DFT results

When CuCo (C2/m) is calculated with vdW-DF-cx, the density of states within about 0.2 eV of the Fermi energy is 0.957 states/eV per atom, the spin polarization near the Fermi level is -62.31 % and the max. atomic spin moment m_s is 1.599 μB.
We ran PBEsol on the (0001) surface of 4H-Ag (P63/mmc) (11.8 Å film) and found that its density of states within about 0.2 eV of the Fermi energy is 0.287 states/eV per atom.